Computed values

We ran r2SCAN molecular dynamics on the recoil ejection of O from the surface of α-cristobalite SiO₂(101) at a coverage of 4.9 F/nm² (kick 25° from the outward normal at a random open azimuth to the O atom, which has 2 O-Si bonds to the surface and lies 1.42 Å below the highest atom, 1.63 nm² cell at 0 K) (remark: not checked against measurements) and found that its estimated outward kinetic energy of the ejected O atom after a recoil of 14.03 eV is 1.13 eV and its estimated outward kinetic energy of the ejected O atom after a recoil of 15.01 eV is 2.45 eV.

We ran r2SCAN molecular dynamics on the recoil ejection of O from the surface of bare α-Al2O3(0001) (1.37 nm² slab at 0 K, O launched along the outward normal from 0.14 Å below the top atom, 3 bonds to substrate Al) (remark: not checked against measurements) and found that its estimated outward kinetic energy of the ejected O atom after a recoil of 14.14 eV is 0.81 eV and its estimated outward kinetic energy of the ejected O atom after a recoil of 14.33 eV is 1.29 eV.